crystal  symmetry  system  method  remark  result
AlAs (F-43m) with Be on 6.25% of the Al sites (1.4×10²¹ cm⁻³)  -  periodic array of neutral dopants, at the undoped r2SCAN lattice, no spin-orbit coupling  HSE06 on r2SCAN geometries  not checked against measurements  distance of EF below the VB edge 0.239 eV; EC − EF 2.278 eV
bare hexagonal La2O3(0001)  -  N atom (bonded to 2 C and Si, and to La of the surface) of intact adsorbed SiMe3(NMe2), coverage 0.83 per nm²  HSE06 ΔSCF on r2SCAN+rVV10 geometries  its lab check passed, but had no case like this; a little less sure, as it converged slowly  N 1s BE (vs. E_vac of the adsorbate-free surface, one-point calibration to experiment) 403.63 eV
Cu  Fm-3m, no. 225  cleavage fracture on a (111) plane decorated with Sn_Cu substitutional defects, Γ_Sn = 9.04 nm⁻² (1 per 2 primitive 2D cells), cell charge q = 0, cut between atomic planes spaced by 2.06 Å, post-cleavage state with Sn on the geometry-optimized surface  r2SCAN  -  q_Bader(Sn) 0.16 e; shortest Sn-Sn interatomic distance 2.527 Å; z(Sn) − z(topmost host atom) 0.83 Å
Si3H8 on Si-terminated CoSi2(111) pre-covered with 4.0 Cp nm⁻²  -  slab cell with a surface area of 1.49 nm²  r2SCAN+rVV10//rev-vdW-DF2  the same calculation in rev-vdW-DF2 missed its lab check on clean surfaces; the layer has a lower arrangement that the search missed  E_ads (negative if bound) -0.68 eV
bare Mo(110) slab  -  surface Mo atom (bonded to 10 Mo, and to N and C of the adsorbate; 0.1 Å above the adsorbate-free surface's top heavy atom) beside reacted SiH2(NEt2)2 (split into C8H21N2Si (on Mo) and H (on Mo)), θ = 0.65 nm⁻²  r2SCAN ΔSCF on r2SCAN+rVV10 geometries  its lab check passed, but had no case like this; other products may be lower  Mo 3d5/2 core-level binding energy relative to EF (calibrated against one experimental peak) 227.91 eV; Mo 3d5/2 relative binding energy (substrate line set to zero) 0.01 eV; initial-state contribution to the Mo 3d5/2 core-level shift relative to the substrate peak 0.16 eV; final-state (screening) contribution to the Mo 3d5/2 binding energy shift from the substrate line -0.15 eV
interstitial H atom close to the interface of amorphous SiO2 with single-layer MoS2  -  7.7 Å into the amorphous SiO2 from interface 2, bonded to 1 O at charge +1, bonded to 1 Si at charge -1, Fermi level at the VBM of monolayer MoS2, against H2 molecules  HSE06+D3(BJ)  one site in one model; not checked against measurements  formation energy of the defect with charge q = +1 -0.51 eV; formation energy of the defect with charge q = 0 2.19 eV; formation energy of the defect with charge q = -1 3.57 eV
adsorbate-free Al(100)  -  recoil ejection of Al from the surface, Al given 12.36 eV along the outward surface normal, 12 Al-Al bonds to the rest of the surface, Δz = 2.03 Å below the highest atom, 1.27 nm² cell, 0 K, single run  r2SCAN molecular dynamics  -  aluminum height increase Δh at 5.79 fs 0.54 Å; aluminum height increase Δh at 11.97 fs 1.07 Å; aluminum height increase Δh at 17.89 fs 1.52 Å; aluminum height increase Δh at 26.33 fs 2.05 Å; aluminum height increase Δh at 35.3 fs 2.59 Å; aluminum height increase Δh at 42.75 fs 3.04 Å
OH-terminated amorphous SiO2 (4.1 OH nm⁻²)  -  band of the antisymmetric C-H stretch of CH3 bonded to C (4 modes per cell) at the reacting site before the step O-H* + (O)2Hf(NEtMe)2* → (O)3Hf(NEtMe)* + HNEtMe (earlier: Hf(NEtMe)4 binds at O-H and loses NEtMe as HNEtMe, then the grafted group loses NEtMe as HNEtMe to another O-H), 1.5 nm² per periodic cell  rev-vdW-DF2  such values missed their lab check in r2SCAN+rVV10; one small patch, and a learned potential made the glass  intensity-weighted average harmonic wavenumber 3014 1/cm
Si  -  complex of a substitutional Sn dopant and a substitutional Se dopant, charge +1, spin 1/2, about C3v symmetry, nucleus: Si with 4 Si at 2.35 to 2.36 Å, 8.15 Å from the atom with the most spin, mean of 3 alike  r2SCAN on HSE06 geometries  probably depends on the cell's size  spin-up minus spin-down electron count in the atom's Voronoi cell 0.003 electrons
sinoite (Si2N2O)  -  Cr dopant on a Si site, charge -1, spin 3/2, about C1 symmetry, nucleus: Si with 1 O at 1.63 Å and 3 N at 1.68 to 1.73 Å, 3.08 Å from the atom with the most spin  r2SCAN on HSE06 geometries  the isotropic part lacks core polarization  A_iso(²⁹Si) -7.58 MHz; anisotropic ²⁹Si hyperfine constant b (A∥ = a + 2b) -0.79 MHz
Ga3AlP4  P-43m  Fe on Al's site, an ordered alloy  DD-RSH-CAM  this method missed its lab check on levels  PL band width W(300 K) for electron capture by the 0 state 0.21 eV
Ge–O bond cleavage in Ge(OH)3-OGe(OH)3 (a cluster model of GeO2) by HF in aqueous solution  -  2 additional explicit water molecules, 1 M etchant, associative mechanism  r2SCAN-D4/SMD//B3LYP-D4  this method missed its lab check; the vibrations don't confirm a saddle  Gibbs free energy of TS3 (Ge-O bond cleavage) relative to the separated reactants at 25 °C 15.7 kJ mol⁻¹
monolayer of MoS2, then modified (added Cl: 2.9 per nm²)  -  recoil ejection of MoCl3 from the surface, kick along the outward normal to the group MoCl3 as a whole, which has 2 Mo-S bonds to the surface and whose Mo lies 2.06 Å below the highest atom, 1.40 nm² cell at 0 K, one trajectory after a recoil of 1.534 eV  r2SCAN molecular dynamics  -  change in potential energy ΔU at t = 45.73 fs 0.48 eV; change in potential energy ΔU at t = 117.92 fs 0.95 eV; change in potential energy ΔU at t = 245.32 fs 0.80 eV
α-phase PdCl2(110)  -  reaction Pd* + 2 Cl* + en(g) → Pd vacancy + PdCl2(en)(g) (en = ethylenediamine) at a top Pd atom (originally bonded to 4 Cl), 1.55 nm² slab cell  RPBE//r2SCAN+rVV10  not checked against measurements  total reaction energy per atom removed 0.03 eV
gaseous Ni(CH2CHCH2)(CH3CH2O)  -  -  ωB97X-D3(BJ)  -  dipole moment 2.72 D
the aqueous cleavage of the Hf-N bond of HfF3-NH2 (a cluster model of the oxidised surface of a nitride of Hf) by water  -  3 further explicit waters, in pure water, hydrolysis  DLPNO-CCSD(T)/CBS//B3LYP-D4 plus ωB97M-V/SMD solvation  this method missed its lab check; includes the metal's uptake of water; the metal may hold too few waters  ΔGRC relative to isolated reactants (T = 25 °C) -156.2 kJ mol⁻¹; ΔGTS relative to the free reactants for Hf–N bond scission at 25 °C -110.4 kJ mol⁻¹; ΔG of the product complex vs. separated reactants (25 °C) -157.6 kJ mol⁻¹